DFT results

Compound	Symmetry	Theory	Remark	Mixing enthalpy with respect to C2/m InSe and C2/m AlSe [meV per atom]
Al₃InSe₄	P1	rVV10	doubtful: the cell and its end members may not have kept one structure	1.901